DFT results

r2SCAN+rVV10 predicts that the etch step *GeF3 + HF(g) → *GeF3-F + H (on 1 O) (HF splitting its H-F bond; once the site has reacted with 3 HF) on GeO2(110) (rutile, P4_2/mnm, clean surface) (supercell cross-section 1.07 nm²) (remark: not checked against measurements; no saddle was found; sensitive to the slab's thickness) has an E_act (measured from the beginning of the reaction pathway) of 0.00 eV.